DFT results

Q: What does r²SCAN+rVV10 give for one Ar atom on a free-standing trigonal-prismatic (1H) MoSe2 monolayer with one upper-plane Se atom exchanged for O (remark: bonds of the sheet break open; new bonds form within the sheet)?
A: The ZPE correction (permeation TS minus free-gas reference) is 0.033 eV.

Task: estimate the DD-r²SCAN result for the Al-P pair (AlSi–PSi) in Si2N2O in Cmc21 (in its lowest form at each charge) (remark: the pair may not be bound; not checked against measurements).
Answer: lowest principal value of the elastic dipole tensor for q = -2, EF = E_VBM (positive = expansive) 6.5 eV, elastic dipole P_mid (intermediate eigenvalue, positive for outward expansion of the crystal), charge -2, EF = VBM 16.4 eV and largest principal elastic dipole component, q = -2, Fermi level referenced to and set at the VBM (positive sign for lattice dilation) 22.0 eV

Task: estimate the GGA-PBEsol result for the band of the O-H stretch of weakly hydrogen-bonded OH bonded to Si (the 3rd highest in wavenumber of 3 such; one mode per cell) at the reacting site after the step Hf-O-H* + TiCl4 → Hf-O-TiCl3* + HCl (earlier: HfCl4 binds at O-H and loses Cl as HCl, then H2O replaces the grafted group's Cl with OH, releasing HCl (three times)) on SiO2(101) (α-cristobalite, 4.9 single silanols/nm²) (1.6 nm² cell) (remark: not checked against measurements; the product may have lower forms; rough, from few k-points).
Answer: per-cell infrared absorption intensity summed over x and y in the surface plane 280 km/mol

Task: estimate the HSE06 (relaxed in HSE06) result for an interstitial O2 molecule in amorphous Ga-Zn oxide (Ga:Zn = 1:1) (remark: a learned potential made the glass; not checked against measurements, and a related check on crystals missed).
Answer: standard deviation across sites adjacent to voids of the effective correlation energy U 0.48 eV

Q: What does r²SCAN give for N on O's site next to a vacancy of O in cubic Y2O3 in Ia-3 (charge 0, C1 symmetry)?
A: The average distance between the defect N atom and 4 neighboring Y atoms is 2.250 Å and the total spin moment m_spin is 1 Bohr magnetons.

Task: estimate the ωB97X-D3(BJ) result for the transition state of the gas-phase abstraction Ru(CH3)Cp(CO)2 + CH3 → Ru(CH2)Cp(CO)2 + CH4 (doublet path).
Answer: imaginary-mode wavenumber (magnitude) 1746 cm^-1, Σq_Hirshfeld (atoms of reactant 1) 0.05 e and sum of atomic spin populations over the first reactant 0.49

Task: estimate the transition-state theory with Eckart tunneling on PBE0-D3(BJ)//ωB97X-D3(BJ) result for the gas-phase ligand exchange RuHCl3 + SiH4 → RuH2Cl2 + SiH3Cl (remark: not checked against measurements; a ground state's spin is unsure; spin-contaminated; needs a change of spin, so may be far slower; a path in another spin may be far faster).
Answer: common logarithm of the limiting high-pressure second-order rate constant in cm³/(molecule·s) at 100 °C via the singlet pathway -13.6, common logarithm of the limiting high-pressure second-order rate constant in cm³/(molecule·s) at 200 °C via the singlet pathway -13.5, common logarithm of the limiting high-pressure second-order rate constant in cm³/(molecule·s) at 300 °C via the singlet pathway -13.4 and common logarithm of the limiting high-pressure second-order rate constant in cm³/(molecule·s) at 400 °C via the singlet pathway -13.4

Task: estimate the DD-PBE0 on HSE06 geometries result for an Au-for-Si substitution (AuSi) in 3C-SiC in F-43m (3C polytype, charge -2, spin 1/2, about Cs symmetry, nucleus: C with 4 Si at 1.87 to 1.90 Å, 6.38 Å from the atom with the most spin, mean of 2 alike).
Answer: isotropic HFCC for ¹³C 14.7 MHz, ¹³C anisotropic hyperfine parameter b (A∥ = a + 2b) 1.94 MHz and local spin population from Voronoi analysis 0.019 electrons

Q: What does RPBE give for an ordered alloy with Bi on 1 of 8 N sites in AlN in P63mc (wurtzite structure, neutral Al8N7Bi cell of symmetry P3m1, in tension along [0001], other stresses relaxed) (remark: not checked against measurements; earlier instabilities weren't tested)?
A: The Δσ_ideal/σ_ideal(pure host) is -52.1 %.

Q: What does r²SCAN+rVV10 give for polar orthorhombic ZrO2 (space group 29) with cation-site Lu at 6.25% and compensating O vacancies on 1.56% of the O sublattice ((001) film at 0% biaxial strain, one quasi-random Zr30Lu2O63 cell, lowest unconstrained path found for polarization reversal in 32 formula units)?
A: The volume per cation site at the transition state is 34.15 Å3 and the theoretical band gap Eg (at the transition state) is 4.2 eV.

Task: estimate the DD-r²SCAN result for Mn on Ga's site next to interstitial H in wurtzite GaN in P63mc (in its lowest form at each charge) (remark: not checked against measurements).
Answer: elastic dipole P at charge 0, with Pij = P δij (positive for expansion of the host) 12.0 eV

Task: estimate the r²SCAN result for the C-La pair (CO–LaAl) in corundum (Al2O3) (in its lowest form at each charge) (remark: the supercell may bias an open shell's anisotropy; not checked against measurements).
Answer: dE_f/dε_∥ ((001) biaxial strain, tension positive, charge state -1, EF = E_VBM) -868 meV/%, minimum ∂E_form/∂ε over orientations, uniaxial tension along [100] with lateral relaxation, charge state -1, Fermi level at Ev -332 meV/% and formation energy change per unit tensile strain under [100] uniaxial stress, highest value over orientations, q = -1, EF at the valence band maximum -286 meV/%

Q: What does r²SCAN+rVV10 give for the ligand transfer F* + AlH(CH3)2 → H* + AlF(CH3)2, which hands H to a top In atom (originally bonded to 3 O and 3 F) on fluorinated bixbyite In2O3(111) with 3.4 F/nm² (1.78 nm² cell) (remark: this method missed its lab check on barriers; a higher saddle may lie on the way; a lower path may exist; the barrier may be largely the molecule's release from another site; the reagent may bind far more strongly at the surface's O)?
A: The activation energy from the adsorbed state is 1.25 eV and the largest cumulative energy rise from any state to a later one on the reaction and desorption pathway is 2.19 eV.

Task: estimate the r²SCAN ΔSCF result for the vacancy-H pair (V_{Al}–H_{i}) in B3 AlAs (charge -2, atom: Al with 4 As at 2.41 to 2.49 Å, 3.9 Å from the defect) (remark: such values missed their lab check, which had only other elements; one k-point can split like atoms by about 0.3 eV).
Answer: Al 2p XPS chemical shift relative to the defect-free host -0.79 eV, initial-state term of ΔEB(Al 2p) (defective minus perfect crystal) -0.79 eV and final-state relaxation contribution to the Al 2p BE shift from the perfect-lattice value 0.00 eV

Q: What does PBEsol ΔSCF on r²SCAN+rVV10 geometries give for an I atom (bonded to Ti, and to Si of the surface) of intact adsorbed TiI4 on clean (010)-oriented NiSi surface (Pnma convention, b shorter than a and c) (coverage 0.89 per nm²) (remark: not checked against measurements; the thin slab distorts; the surface is metastable, as it has a lower form; partly dissociated, with a bond stretched by over 18%; at best metastable, as a reacted form is lower)?
A: The core-level I 3d5/2 binding-energy shift (relative to I bonded to Ti in gaseous titanium tetraiodide, after adding the adsorbate-free surface's work function) is -2.15 eV.

Q: What does PBE0-D3(BJ)/SMD//B3LYP-D4 give for the aqueous oxidation of the Si-As bond of SiH2(OH)-AsH2 (a cluster model of arsenic-doped silicon) by H2O2 with HF (3 further explicit waters, etchant at 1 mol/L, its parts already together, multistep oxidation) (remark: this method missed its lab check; no saddle was found, so a constrained structure stands in for it; in ωB97M-V/SMD it lies below a neighboring minimum, so is no barrier from that side)?
A: The Gibbs free energy of the first transition state (Si-O bond formation and H transfer) relative to the separated reactants at 25 °C is 66.1 kJ/mol.

Q: What does TASK give for a Ga vacancy near the interface of amorphous SiO2 on amorphous InGaZnO4 (2.6 Å into the amorphous InGaZnO4 from interface 1) (remark: one site in one model; the glass itself may hold the carrier; the defect moves or rebonds away from this site; includes a wider rearrangement of the stack; the same calculation in HSE06 missed its lab check)?
A: The defect level (+2/-1) above EV of a-InGaZnO4 is 0.18 eV.

Task: estimate the HSE result for Ta on Zr's site next to interstitial H in monoclinic ZrO2 in P21/c (charge +1, spin 1/2, about C1 symmetry, nucleus: O with 1 H at 1.92 Å, 1 Ta at 2.06 Å and 2 Zr at 2.10 to 2.17 Å, 2.06 Å from the atom with the most spin) (remark: this charge is never the stable one).
Answer: smallest-magnitude principal value of the ¹⁷O hyperfine tensor -2.54 MHz, principal component of A(¹⁷O) with the second-largest magnitude 6.35 MHz, principal component of A(¹⁷O) with the largest absolute value 8.04 MHz and A_iso^core(¹⁷O) 0.58 MHz

Q: What does harmonic transition-state theory on optB88-vdW//rev-vdW-DF2 give for the reaction HMe-amd* → Me-amd* + H* on Al/Cu-terminated θ-CuAl2(101) (HMe-amd: N,N'-dimethylacetamidine, Me-amd: N,N'-dimethylacetamidinate) (remark: the same calculation in rev-vdW-DF2 missed its lab check on barriers)?
A: The log10 of the rate constant of the forward reaction in s⁻¹ at 200 °C is 6.0, the log10 of the rate constant of the forward reaction in s⁻¹ at 300 °C is 7.0, the log10 of the rate constant of the forward reaction in s⁻¹ at 400 °C is 7.8, the base-10 logarithm of the per-site reverse rate constant in s⁻¹ at 300 °C and unit coverages is 2.3 and the reactive sticking coefficient at 300 °C (log10) is 0.0.

Q: What does B3LYP-D4/C-PCM give for the second intermediate in the aqueous oxidation of the Ge-Si bond of GeH(OH)2-SiH3 (a cluster model of SiGe) by H2O2 with HCl (3 further explicit waters, etchant at 1 mol/L, its parts already together, multistep oxidation; at this point: with the bond broken and nothing in its place)?
A: The r(Ge–Si_leaving) is 5.711 Å.

Q: What does LAK on r²SCAN geometries give for an In atom (with a share of the trapped electrons; neighbours O at 2.09, 2.38, 2.38, 2.39 and 2.48 Å; nearest metal Zn at 2.75 Å; 2.98 Å from the defect) at interstitial H (charge -1; as a hydroxyl; nearest metals Zn at 2.4 Å, Zn at 2.5 Å, Zn at 2.8 Å, Zn at 2.8 Å and Zn at 2.8 Å) in amorphous In-Zn mixed oxide with a molar In-to-Zn ratio of 1:1 (remark: such values missed their lab check, which had only other elements; a learned potential made the glass; it may ionize in a larger cell; metals trap two of the electrons, and in HSE06 such forms are almost never as stable as charge +1)?
A: The ¹¹⁵In NQCC (C_Q) is -365 MHz and the electric field gradient asymmetry parameter is 0.04.

Task: estimate the GGA-PBEsol result for the (20-25)[1-210] symmetric tilt grain boundary in hcp Hf (remark: not checked against measurements; a lower structure may exist).
Answer: separation energy 3.52 J/m2

Task: estimate the ωB97M-V/SMD//B3LYP-D4 result for the aqueous cleavage of the Si-N bond of Si(OSiH3)3-NHSiH3 (a cluster model of silicon oxynitride) by HO2⁻ (keeping its O-O bond) (3 further explicit waters, etchant at 1 mol/L, associative path) (remark: this method missed its lab check; the change with temperature is unreliable; ωB97M-V's Si-N barriers are far below those from measured etch rates).
Answer: Gibbs energy of activation at 80 °C taken as the largest increase from the reactants or any preceding minimum 41.3 kJ/mol and log10 of the pseudo-first-order Eyring rate constant per bond in s⁻¹ at 80 °C and 1 mol/L etchant 6.8

Q: What does r²SCAN give for Sn:ZrO2 in the antipolar Pbca phase, 6.25 cation% Sn (clamped to the polar phase's (111) plane at -2% biaxial strain, in its own lowest orientation, one quasi-random Zr30Sn2O64 cell) (remark: not checked against measurements)?
A: The shortest pseudocubic lattice parameter is 5.013 Å, the length of the middle pseudocubic axis is 5.064 Å and the maximum pseudocubic lattice parameter is 5.236 Å.